Calculated properties

| Compound | Space group | Case | Functional | Remark | Shortest O-Nb distance (the lower of its 2 distinct values) [Å] | Shortest O-Nb distance (the higher of its 2 distinct values) [Å] |
|---|---|---|---|---|---|---|
| rhombohedral LiNbO₃ (101̄0) surface | #161 | LiNbO3-type structure, 13.3 Å slab, relaxed in the 1×1 cell, cut between atomic planes 1.13 Å apart, with O outermost on both sides, on one of the slab's two faces, for the outermost O atom | DFT-r2SCAN | a lower magnetic state may have been missed; a lower structure may be missing; may depend on the slab's thickness | 1.763 | 1.764 |